With DFT-HSE06, we obtain for trigonal MgAs2O6 (P-31m) a calculated bandgap energy of 5.47 eV.

Calculations on cubic SrSiF6 (Fm-3m) with AFQMC on cohesion (with the RPA's size correction) yield a cohesive energy from auxiliary-field quantum Monte Carlo of 5.20 eV per atom and a proportion of the cohesion energy arising from correlation effects of 24.4 %.

Calculations on tetragonal Cu2FeI4 (I-42m) with DFT-HSE06 yield a net magnetization of 0.00 Bohr magnetons per atom.

With diffusion Monte Carlo on cohesion (with LDA's fixed nodes), we obtain for orthorhombic Sr2BeO3 (Cmce) an E_coh (DMC) of 5.491 eV per atom.